Calculated properties

LAK on r²SCAN geometries run on amorphous In-Ga mixed oxide with a molar In-to-Ga ratio of 3:1, O atom (bonded to 3 In and 1 Ga; 3.70 Å from the defect) at interstitial H (charge +1; as a hydroxyl; nearest metals Ga at 2.5 Å, In at 2.5 Å, Ga at 2.7 Å, In at 2.7 Å and Ga at 3.0 Å) (remark: such values missed their lab check; a learned potential made the glass; includes a lasting rearrangement of the glass) finished: C_Q(¹⁷O) = 2.73 MHz
r²SCAN with semicore states run on amorphous In-Zn mixed oxide with a molar In-to-Zn ratio of 1:3, O atom (bonded to 2 In and 2 Zn at 1.96 to 2.30 Å), pristine, quenched model 5 (remark: such values missed their lab check; a learned potential made the glass) finished: C_Q(¹⁷O) = -1.92 MHz